Q: What does DFT (PBEsol) give for O replacing Cl (OCl) in vacancy-ordered double perovskite cesium hexachlorotungstate(IV) [Fm-3m] (1 out of 24)?
A: The lattice parameter along the a axis is 10.14 Å, the mean shortest interatomic distance from the doping site is 1.724 Å and the volumetric strain based on volume per atom is 0.034 %.